Simulation summary

According to GFN1-xTB (tight binding), rhombohedral Pb3ZnSe2Te2 [R-3m] has a volume of 26.9 Å3/atom.
According to HSE06+D3(BJ), hexagonal WZr2S4Se2 [P-6m2] has a calculated VBM–CBM gap of 0.00 eV.
According to MACE-MPA-0 (machine-learned potential), trigonal MgHf2Ni4Al [P-3m1] has a K0 of 146 GPa.
At the HSE06 level, orthorhombic InGa2Al2P5 [C2221] shows a calculated VBM–CBM gap of 2.26 eV.
According to BEEF-vdW, hexagonal Co3Mn [P-6m2] (remark: doubtful) has a formation energy from the elements of 0.06 eV/atom.
At the rev-vdW-DF2 level, monoclinic zirconium molybdate [C2/m] (+1.6% [001] uniaxial strain, lateral dimensions fixed) shows a calculated Eg^dir of 3.031 eV.
At the HSE06+D3 level, trigonal zinc thiogallate [P-3m1] (fixed ZnIn2S4 cell) shows a calculated VBM–CBM gap of 1.11 eV.
According to r2SCAN, rhombohedral InScZnO4 [R3m] (+1% equibiaxial strain in (0001)) has a volume of 12.8 Å3/atom.
According to r2SCAN, tetragonal Ni5AgP [P4/mmm] has a formation energy from the elements of -0.10 eV/atom.
According to r2SCAN, tetragonal Lu4CuIn3 [P4/mmm] ((001) plane strained biaxially by +2.4%, remaining dimensions unchanged) has an average of the two in-plane principal stresses (tension taken as positive) of 3.148 GPa.
According to TPSS, tetragonal Nb5Mn [P4/mmm] (uniaxial [100] strain of +2%) has a N(E) within ~0.2 eV of EF of 0.971 states/eV per atom.
According to vdW-DF, monoclinic MgCd3Se4 [C2/m] has a N(E) within ~0.2 eV of EF of 0.061 states/eV per atom.
According to r²SCAN+rVV10, monoclinic ZrTeS4 [P2/m] has a direction-averaged hole mass mh (harmonic mean) of 0.213 m_e.
At the HSE06 level, monoclinic RhAu5 [C2/m] shows a volume of 16.9 Å3/atom.
At the PBEsol level, orthorhombic Ru2Ir3Co [Amm2] shows a volume of 13.3 Å3/atom.
According to PBEsol, tetragonal BaCaSb [P4/nmm] (remark: without LO-TO splitting) has a highest optical phonon frequency at Γ of 204 cm^-1.
According to HSE06, tetragonal Nb3Au2 [I4/mmm] has a formation energy from the elements of -0.19 eV/atom.
According to r2SCAN, BaCaTi2O6 [Amm2] has an a-axis length of 7.818 Å, a length of lattice vector b of 5.578 Å, a unit-cell parameter c of 5.617 Å, a density ρ of 5.004 g/cm³, an average nearest-neighbour interatomic distance of 2.039 Å and a minimum first-shell coordination distance d_min of Ca of 2.461 Å.
According to r2SCAN, orthorhombic Fe3CoPtNi7 [Pmm2] has an a-axis length of 3.565 Å, a length of lattice vector b of 3.607 Å, a unit-cell parameter c of 10.59 Å, a density ρ of 10.15 g/cm³ and an average nearest-neighbour interatomic distance of 2.479 Å.
At the r2SCAN level, tetragonal PbCoS2 [P4/nmm] (fixed BaCoS2 cell) shows a calculated VBM–CBM gap of 0.00 eV.
At the r2SCAN level, V3Ga [Pm-3n] (on the lattice of Mo3Ga) shows a total magnetic moment per atom of 0.50 μB per atom.
At the GW (G0W0 from r²SCAN) level, triclinic C14H12O8S4 [P-1] (uniaxial [100] strain of +1.2%) shows a calculated VBM–CBM gap of 2.94 eV.
According to rVV10, triclinic C6H12P2O8 [P-1] has a volume of 10.5 Å3/atom.
At the N12 level, trigonal Ta2TiSiC4 [P3m1] (-1% equibiaxial strain in (10-10)) shows a N(E) within ~0.2 eV of EF of 0.451 states/eV per atom, a strain energy per atom of 2.254 meV per atom and an average of the two in-plane principal stresses (tension taken as positive) of -2.935 GPa.